Crystal & Symmetry & Method & Plasma energy [eV] & rms band velocity at the Fermi level [×10⁵ m/s] & Figure of merit ρ$_{0λ}$ [×10⁻¹⁶ Ω m²] & ħω_p,min [eV] & ω$_{p}$,max [eV] & ρλ product along the best axis [×10⁻¹⁶ Ω m²] \\
\hline
tetragonal ThSiS & I4/mmm & r2SCAN meta-GGA & 3.31 & 7.33 & 36.3 & 1.02 & 3.99 & 25.4 \\
tetragonal Ti$_{5}$Ir$_{4}$Pt & P4/mmm & r2SCAN meta-GGA & 4.51 & 3.81 & 10.1 & 3.92 & 4.78 & 8.69 \\